Computed values

Q: What does ωB97M-V/SMD//B3LYP-D4 give for the breaking of the Si-N bond of the SiN_x model cluster Si(OH)3-N(SiH3)2 by the H3PO4/H3O⁺ pair in water (reactants plus 3 explicit H2O, preformed etchant complex conc. 1 M, associative mechanism) (remark: this method missed its lab check; ωB97M-V's Si-N barriers are far below those from measured etch rates)?
A: The ΔG‡(25 °C, largest rise from reactants or any earlier minimum) is 49.9 kJ/mol and the log₁₀(k_TST/s⁻¹) per bond (25 °C, [preassociated etchant] = 1 M) is 4.1.

Q: What does ωB97M-V//ωB97X-D3(BJ) give for the gas-phase dissociative electron attachment e⁻ + RhOBr2 → RhOBr⁻ + Br (remark: not checked against measurements; unsure, as CCSD(T) disagrees)?
A: The thermochemical threshold E_th(0 K) is -0.94 eV.

Q: What does DFT (PBEsol) give for rock-salt YS (space group Fm-3m) (remark: not checked against measurements)?
A: The ρ₀λ product (constant mean free path approximation) is 9.72 ×10⁻¹⁶ Ω m².

Task: estimate the rev-vdW-DF2 result for the CCH2CHC + O → CCHCHC + OH reaction with all species adsorbed on Rh(211) (remark: this method missed its lab check).
Answer: barrier height from the separately adsorbed reactants 0.89 eV

Q: What does r2SCAN meta-GGA give for a Ga atom (bonded to 4 O; 2.36 Å from the defect) at interstitial H (charge -1; as a hydroxyl; nearest metals Ga at 2.4 Å, Ga at 2.4 Å, Ga at 2.8 Å, Ga at 3.0 Å and Ga at 3.3 Å) in a-Ga2O3 (remark: not checked against measurements; a learned potential made the glass; metals trap two of the electrons, and in HSE06 such forms are almost never as stable as charge +1; includes a lasting rearrangement of the glass; without the cell's charged background, about 0.2 eV higher per unit of positive charge; with the core hole its sign may differ)?
A: The initial-state contribution to the Ga 1s binding energy shift from the average over Ga atoms in the defect-free film is 0.41 eV and the change in the atom's initial-state Ga 1s binding energy on introducing the defect is 0.05 eV.

Q: What does rev-vdW-DF2 give for Ga(iPr)3 adsorbed on bare Cu(111) (molecular adsorption, coverage 0.67 nm⁻²) (remark: the same calculation in r2SCAN+rVV10 missed its lab check; at best metastable, as a reacted form is lower in r2SCAN+rVV10)?
A: The adsorbate binding energy E_b (more negative = stronger binding) is -0.93 eV.

Q: What does r2SCAN+rVV10 give for Sr-doped polar orthorhombic ZrO2 (Pca2₁) with Sr on 3.12% of cation sites and charge-compensating vacancies on 1.56% of O sites ((111) film, biaxial strain ε = -2%, one quasi-random cation arrangement in a Zr31SrO63 cell)?
A: The effective coordination number of Sr is 6.3, the mean Sr bond length is 2.429 Å, the effective coordination number of Zr is 6.7, the mean Zr bond length is 2.130 Å, the effective coordination number of O is 3.4 and the mean O bond length is 2.131 Å.

Task: estimate the B3LYP-D4/C-PCM with no outer waters result for aqueous [Hf(O2)(OH)3(H2O)2]⁻ (distorted pentagonal bipyramidal, singlet, ligand bound by 2 O; ligand, in any protonation state: peroxide).
Answer: shortest Hf–O(ligand) bond length 2.066 Å, longest bond length from Hf to the ligand's O 2.079 Å, Hf–O_OH distance 2.081 Å, shortest hafnium–water bond length 2.391 Å and length of the longest hafnium–water bond 2.412 Å